Computed values

* initially bare Si(111), with adatoms and rest atoms (2×2), after adsorbing 7.8 I per nm², reaction HI(g) → I(surface) + 1/2 H2(g), 1.53 nm² cell: rev-vdW-DF2//r²SCAN+rVV10 (remark: r2SCAN+rVV10 missed its lab check on metals; a rebuilt layer, which a real surface needn't reach) mean differential reaction energy over the range from zero to this coverage -1.55 eV
* Ge(100)-(2×1), with one H on each dimer atom, after replacing 0.8 H per nm² by Br, reaction H(surface) + 1/2 Br2(g) → Br(surface) + 1/2 H2(g), 1.28 nm² cell: r²SCAN+rVV10 (remark: this method missed its lab check on metals) mean differential reaction energy over the range from zero to this coverage -1.42 eV